Calculated properties

When the gas-phase dissociative ionization e⁻ + InF3(SMe2) → InF3 + Me2S⁺ + 2 e⁻ is calculated with PBE0-D3(BJ)//ωB97X-D3(BJ) (remark: not checked against measurements), the minimum energy thermochemically required for the reaction at 0 K is 9.76 eV. When the removal of one surface atom as H2O(g) on (001) surface of hydroxylated monoclinic HfO2, 7.6 bridging OH groups per nm², following adsorption of 0.9 HCl per nm² (1.05 nm² supercell) is calculated with r2SCAN+rVV10 (remark: not checked against measurements; an upper bound), the removal energy at the easiest site found, with any ligands taken from the surface is 1.76 eV.